DFT results

With r²SCAN+rVV10, we obtain for polar orthorhombic (Pca21) ZrO2 with Sr on 6.25% of the cation sites and compensating vacancies on 3.12% of the O sites ((111) film at -2% biaxial strain, one quasi-random Zr30Sr2O62 cell, single domain, axis 1 the long one and 3 along the polarization as counted from fluorite) (remark: not checked against measurements; functionals disagree widely) a d33,f (clamped film, out-of-plane) of -7.02 pm/V.
Calculations on BiPdSe (P213) (r2SCAN structure) with r²SCAN + Boltzmann transport with a constant mean free path (remark: not checked against measurements) yield a transverse Lorentz-force magnetoresistance Δρ/ρ (mean over three axes, B × MFP = 100 T nm) of 1.8 %, a transverse Lorentz-force magnetoresistance Δρ/ρ (mean over three axes, B × MFP = 1000 T nm) of 72 %, an orbital LMR at B × MFP = 100 T nm (mean of three axes) of 0.98 % and an orbital LMR at B × MFP = 1000 T nm (mean of three axes) of 24 %.
With PW6B95-D3(BJ)//ωB97X-D3(BJ), we obtain for the product complex of the gas-phase ligand exchange Nb(CH3)3Cl2 + AlCl3 → Nb(CH3)2Cl3 + Al(CH3)Cl2 (singlet) (remark: not checked against measurements) an enthalpy relative to the separated reactants at 298 K of -66.8 kJ/mol.
With optB88-vdW//rev-vdW-DF2, we obtain for AlH(N(CH3)2)2 adsorbed on Al-terminated Al3Ti(110) (remark: the same calculation in rev-vdW-DF2 missed its lab check on binding energies) a harmonic free energy of adsorption at 10 Pa and 200 °C of -1.23 eV, a harmonic free energy of adsorption at 10 Pa and 300 °C of -0.91 eV and a harmonic free energy of adsorption at 10 Pa and 400 °C of -0.60 eV.
Calculations on wurtzite GaN with Zn on 8.33% of the cation sites and Hf on 8.33% of the cation sites (stress-free, one quasi-random Ga40Zn4Hf4N48 cell, single domain) with DFT-HSE06 (remark: not checked against measurements) yield a stiffness tensor element c11 of 332 GPa, a stiffness tensor element c12 of 135 GPa, a stiffness tensor element c13 of 106 GPa, a stiffness tensor element c33 of 332 GPa and a stiffness tensor element c44 of 89 GPa.
Calculations on the Rh adatom on Si-terminated B20 RhSi(111) (ideal cut, lowest-energy termination) with r²SCAN + transition-state theory with r²SCAN vibrations (remark: this method missed its lab check on pure metals' adatoms; uses lower magnetic states in which it wasn't relaxed; this ideal face wouldn't be stable in equilibrium) yield a log10 of the defect diffusivity in cm²/s at 300 °C of -19.1.
Calculations on the gas-phase reaction ZrCp2Cl2 + HF → ZrCpFCl2 + CpH with transition-state theory on CCSD(T)//PBE0-D3(BJ) (remark: not checked against measurements; the barrier from the reactants' complex may be much higher) yield a log10 of the reaction frequency per molecule (s⁻¹) in 100 Pa of co-reactant at 200 °C of -9.0, a log10 of the reaction frequency per molecule (s⁻¹) in 100 Pa of co-reactant at 300 °C of -7.0 and a log10 of the reaction frequency per molecule (s⁻¹) in 100 Pa of co-reactant at 400 °C of -5.6.
Calculations on LaScO3 perovskite (pseudomorphic (111) layer, equibiaxial strain 0%, crystal symmetry P21/c, pseudocubic axis convention a ≤ b ≤ c) with DFT (LDA) (remark: the same calculation in r2SCAN+rVV10 missed its lab check; functionals give different space groups; r2SCAN+rVV10 missed a lab check of how strain shifts anatase's soft mode) yield a soft-mode frequency along the a axis of 139 1/cm, a soft-mode frequency (E ∥ b) of 160 1/cm, a frequency of the soft mode polarized along c of 160 1/cm, a soft-mode fraction of the ionic dielectric constant along a of 0.60, a b-axis soft-mode contribution normalized to the b-axis ionic dielectric constant of 0.29 and a relative weight of the soft mode in the phonon part of the permittivity (E ∥ c) of 0.29.
With r²SCAN+rVV10, we obtain for the band of the scissor of SiH2 bonded to two Si (mixed with the scissor of SiH2 bonded to Si; one mode per cell) at the reacting site after the step Si2H6(g) → Si2H5* + H* (at the two atoms of one dimer (bare Si and bare Si)) on clean Si0.75Ge0.25(001)-2×1 (2.4 nm² cell) (remark: the product may have lower forms) a weight of the assigned motion in the band of 76 %.
With r²SCAN+rVV10, we obtain for the reaction Hf-O + H2O → Hf-OH + H-O of one molecule with one Hf-O bond in HfSiO4 in non-crystalline form (attack at Hf in 6-fold O coordination, leaving O attached to 1 Si and 1 Hf with a bond angle of 103°, at one 2.01 Å bond selected for a low-energy TS) (remark: a learned potential made the glass; other bonds change too) a zero-point correction ΔE_ZPE for the intact molecule adjacent to the bond before reaction (vs. isolated molecule and pristine glass) of 0.11 eV.
Calculations on tmm adsorbed on Ru(10-11) (tmm: trimethylenemethane) with optB88-vdW//rev-vdW-DF2 (remark: the same calculation in rev-vdW-DF2 missed its lab check) yield a formation energy ΔE_f with respect to gaseous CH4 and H2 of 2.12 eV.
Calculations on the C-vacancy pair (C_{N}–V_{N}) in Si2N2O (Cmc2_1, No. 36) (charge +3, spin 1/2, about C1 symmetry, nucleus: Si with 1 O at 1.62 Å, 2 N at 1.70 to 1.73 Å and 1 C at 1.85 Å, 1.85 Å from the atom with the most spin) with r²SCAN on HSE06 geometries yield an integrated spin magnetization in the atom's Voronoi volume of 0.007 electrons.
With LAK on r²SCAN geometries, we obtain for an O atom (bonded to 3 Ga; 2.84 Å from the defect) at interstitial H (charge +1; as a hydroxyl; nearest metals Ga at 2.4 Å, Ga at 2.5 Å, Ga at 2.6 Å, Ga at 2.6 Å and In at 2.7 Å) in amorphous In-Ga-Zn oxide (In:Ga:Zn = 1:4:1) (remark: such values missed their lab check; a learned potential made the glass) a C_Q (e²qQ/h) of ¹⁷O of 4.28 MHz.
Calculations on Mg3Ni2Ga (Fd-3m, No. 227) (r²SCAN geometry) with PBEsol + Boltzmann transport with a constant mean free path (remark: the same calculation in r2SCAN missed its lab check) yield a low-field ordinary Hall constant at 295 K (positive if hole-like) of -1.08 ×10⁻¹⁰ m³/C.
Calculations on gaseous ReOF (name: fluorooxorhenium) with ωB97M-V//ωB97X-D3(BJ) yield a Re 6s character of the added electron's orbital in the geometry-optimised anion of 68 %, a Re 5d character of the added electron's orbital in the geometry-optimised anion of 26 % and an RMS radius of the excess-electron orbital in the relaxed anion of 1.8 angstrom.
Calculations on CO2/Mo(111) with detailed balance with unit sticking on RPBE//rev-vdW-DF2 (remark: the same calculation in rev-vdW-DF2 missed its lab check on binding energies) yield a log10 k_des (s⁻¹) at 200 °C of 2.6, a log10 k_des (s⁻¹) at 300 °C of 5.0 and a log10 k_des (s⁻¹) at 400 °C of 6.6.
Calculations on subsurface interstitial O under the Al/Sc-terminated Al3Sc(111) surface (the most weakly bound atom of an adsorbed layer of 4.6 O atoms/nm² (4 per cell), with the others left on the surface, most stable site up to 2.15 Å deep) with rev-vdW-DF2 yield a lowest of the three O normal-mode frequencies in a rigid host of 323 1/cm, a median of the three oxygen vibration frequencies in the rigid-lattice approximation of 418 1/cm and an O vibrational frequency (highest of three modes, frozen lattice) of 585 1/cm.
With harmonic transition-state theory on optB88-vdW//rev-vdW-DF2, we obtain for Al(C2H5)3Cl(a) → Al(C2H5)2Cl(a) + C2H5(a) at the Al-terminated Al3Ta(110) surface (remark: the same calculation in rev-vdW-DF2 missed its lab check on barriers; only an estimate, as no saddle converged) a log10 of the forward rate constant in s⁻¹ at 200 °C of 8.7, a log10 of the forward rate constant in s⁻¹ at 300 °C of 9.5, a log10 of the forward rate constant in s⁻¹ at 400 °C of 10.0 and a log10 k_b (s⁻¹ per site, unit coverages) at 300 °C of 5.5.
With DFT-r2SCAN, we obtain for an O atom (bonded to 2 Ga and 2 Zn; to 1 Ga and 2 Zn without the defect; 2.94 Å from the defect) at an O vacancy holding two H (charge 0; as two H on metals; the missing O was bonded to 2 In and 1 Ga; nearest metals Ga at 1.7 Å, In at 2.0 Å, In at 2.4 Å, Ga at 3.3 Å and Zn at 3.8 Å) in InGaZnO4 (amorphous, low density, 4.75 g/cm³) (remark: not checked against measurements; a learned potential made the glass; with the core hole its sign may differ) an initial-state ΔBE(O 1s) vs. the O mean in the defect-free film of 0.23 eV and an initial-state chemical shift of the O 1s XPS binding energy from the same atom's defect-free value of 0.40 eV.
Calculations on wurtzite ZnO ((0001) film at +2% biaxial strain) with r²SCAN+rVV10 (remark: this method missed its lab check) yield an ordinary component of the high-frequency dielectric tensor, E ⊥ c of 4.44 and a high-frequency relative permittivity ε_∞ along c of 4.41.
With r²SCAN on r²SCAN+rVV10 geometries, we obtain for a surface Ge atom (bonded to 3 Ge, and to Cl of the adsorbate; 0.5 Å below the adsorbate-free surface's top heavy atom) beside reacted SiCl4 (split into Cl3Si (on Ge) and Cl (on Ge)) on unpassivated germanium (100) in the p(2×2) tilted-dimer structure (coverage = 0.78/nm2) (remark: other products may be lower) a Bader atomic charge q(Ge) in the electronic ground state of 0.45 e and a Bader charge on Ge in the core-hole state, including the charge of the hole of 0.19 e.
Calculations on an O atom (bonded to 3 Ga and 1 Zn at 1.92 to 2.16 Å) in amorphous indium gallium zinc oxide with an atomic ratio of In:Ga:Zn = 1:3:2 (pristine structure from quench run 5) with HSE06 on r²SCAN geometries (remark: such values missed their lab check; a learned potential made the glass) yield a C_Q (e²qQ/h) of ¹⁷O of 3.01 MHz.
With r²SCAN+rVV10, we obtain for the reaction RuO4 → RuO3* + O* on Cu2O(100) with 5.6×10¹⁴ cm⁻² bridging OH (copper native oxide model) (A = 1.43 nm² per cell) (remark: this method missed its lab check on barriers; a lower path may exist; a spin crossing wasn't calculated; a structure isn't fully relaxed; its electronic state is in doubt) a transition-state energy relative to the separated reactants of -1.21 eV.
Calculations on the reaction Ti(C6H6)2(g) + 2 SiCl4(g) + 4 H2(g) → TiSi2(s) + 2 C6H6(g) + 8 HCl(g) with r²SCAN+rVV10//rev-vdW-DF2 (remark: this method missed its lab check, putting depositions too far uphill) yield a ΔE_rxn (electronic) of 4.84 eV, a Gibbs reaction energy at 200 °C, all gases at 1 bar each of 2.61 eV, a Gibbs reaction energy at 300 °C, all gases at 1 bar each of 2.15 eV and a Gibbs reaction energy at 400 °C, all gases at 1 bar each of 1.68 eV.